First-principles data

According to SevenNet-0 (machine-learned potential), a neutral V vacancy (site 2 of 2) in W2V2S5Te3 (Cm) (24-atom cell, from the pure elements) (remark: doubtful: it includes the strain energy of another functional's geometry) has a defect formation energy of 3.06 eV.

According to PBEsol, neutral antisite phosphorus on the aluminum sublattice (next to 1 As and 3 P) in Ga₃Al₂PAs₄ (Cm) (supercell size: 30 atoms, reference: pure elements) (remark: doubtful: it relaxed to a cell whose proportions differ from the given one's by over 8%) has a defect formation energy of 2.74 eV.

At the MACE-MPA-0+D3(BJ) (machine-learned potential) level, a neutral S vacancy (next to 2 Ge and 1 Sn) in a sheet of Sn2GeS2Se4 (27-atom cell, from the pure elements) shows a defect formation energy of 0.85 eV.

According to PBEsol, a neutral vacancy on the aluminum sublattice (site 1 of 4) in InGaAl₄N₆ (Cm) (supercell size: 24 atoms, reference: pure elements) has a defect formation energy of 9.53 eV.

According to r2SCAN, a neutral Ge vacancy (site 2 of 2) in R8 Ge (R-3) (32-atom cell, from the pure elements) (remark: doubtful: it includes the strain energy of another functional's geometry) has a defect formation energy of 1.78 eV.

According to PBEsol, a neutral Al-on-Y antisite (site 2 of 2) in YSc2AlN4 (P2) (32-atom cell, from the pure elements) (remark: doubtful: it includes the strain energy of another functional's geometry) has a defect formation energy of 2.04 eV.

According to PBEsol, neutral antisite tungsten on the molybdenum sublattice in WMo₂Si₆ (C222) (supercell size: 36 atoms, reference: pure elements) has a defect formation energy of 0.59 eV.

At the MACE-MPA-0 (machine-learned potential) level, a neutral vacancy on the cadmium sublattice (site 4 of 4) in Cd₈S₇Se (Cmmm) (supercell size: 32 atoms, reference: pure elements) shows a defect formation energy of 2.15 eV.